Q: What does r2SCAN+SOC give for valence-band holes in monoclinic HfTi₂Ni₂Pd₂As₄ [Pm, No. 6] (remark: The undoped crystal's own electrons and holes change the coefficient by 10 μV/K or more up to 10²⁰ per cm³ at 300 K, up to 10²¹ at 600 K and up to 10²¹ at 900 K, and the second set's often at heavier doping and lower temperature too. Those values, of which some even have their sign reversed, hang on the overlap, and on giving electrons and holes the same relaxation time. r2SCAN can close a real gap. HSE06 gives these bands no gap)?
A: The thermoelectric power at 600 K and a carrier density of 1e+18 cm⁻³ is 4 uV/K, the thermoelectric power at 600 K and a carrier density of 1e+19 cm⁻³ is 5 uV/K, the thermoelectric power at 600 K and a carrier density of 1e+20 cm⁻³ is 13 uV/K and the thermoelectric power at 600 K and a carrier density of 1e+21 cm⁻³ is 51 uV/K.

Task: estimate the r2SCAN+SOC result for valence-band holes in α-Bi₂Mo₃O₁₂.
Answer: thermoelectric power at 300 K and a carrier density of 1e+18 cm⁻³ 613 uV/K, thermoelectric power at 300 K and a carrier density of 1e+19 cm⁻³ 415 uV/K, thermoelectric power at 300 K and a carrier density of 1e+20 cm⁻³ 222 uV/K and thermoelectric power at 300 K and a carrier density of 1e+21 cm⁻³ 70 uV/K

Q: What does r²SCAN give for La2MgNi2 [P4/mbm]?
A: The energy below which phonons contribute half of the electrical resistivity at 77 K is 9.1 meV.

Q: What does GGA-PBEsol give for Fe6Ga [R-3m]?
A: The Drude plasma energy ħω_p in the majority-spin channel is 3.3 eV, the Fermi-level DOS of majority-spin electrons is 0.64 per eV per atom, the EPC constant λ (majority spin) is 0.37, the transport EPC parameter in the majority spin channel is 0.35, the ωp for minority-spin electrons is 2.0 eV and the minority-spin DOS at EF is 0.38 per eV per atom.

Q: What does r²SCAN give for rhombohedral SrCeN₂ [R-3m, No. 166] (at 300 K)?
A: The third- to second-order force ratio F3/F2 in percent at classical thermal displacements is 14, the percentage contribution of four-phonon processes to the scattering of heat-carrying phonons is 8 and the percentage contribution of tunneling to thermal conductivity is 3.

Q: What does r2SCAN+rVV10 give for PdAuF6 [P21/c]?
A: The distance to the convex hull is 59 meV/atom, the energy of cohesion is 2.97 eV atom⁻¹, the density is 6.39 g/cm^3 and the formation enthalpy with spin-orbit coupling is -1.275 eV atom⁻¹.

Task: estimate the r²SCAN result for orthorhombic NbW₅ [Cmmm, No. 65].
Answer: SC transition temperature (mu star = 0.10) 0.00 K and SC transition temperature (mu star = 0.16) 0.00 K

Task: estimate the HSE06+SOC result for electrons as charge carriers in trigonal BaTaVO₆ [P3, No. 143] (remark: The electrons are so heavy that they may hop rather than move in bands, which the calculation assumes).
Answer: thermoelectric power at 300 K and a carrier density of 1e+18 cm⁻³ -773 uV/K, thermoelectric power at 300 K and a carrier density of 1e+19 cm⁻³ -575 uV/K, thermoelectric power at 300 K and a carrier density of 1e+20 cm⁻³ -378 uV/K and thermoelectric power at 300 K and a carrier density of 1e+21 cm⁻³ -188 uV/K